Calculated properties

When Ga₂AgCuBr₈ in C2, no. 5 (P = 3 GPa) is calculated with hybrid DFT (HSE06), the calculated bandgap is 3.46 eV.
When W₄TaHf in Cmmm, no. 65 is calculated with hybrid DFT (HSE06), the enthalpy of formation is -0.01 eV atom⁻¹.
We ran DFT (r2SCAN) on TiSe in P6₃/mmc, no. 194 (uniaxial [0001] strain of -1%) and found that its calculated bandgap is 0.00 eV.
We ran r²SCAN+D3(BJ) on In₂Mg₂S₂Se₃ in P-3m1, no. 164 and found that its calculated Eg^dir is 1.225 eV.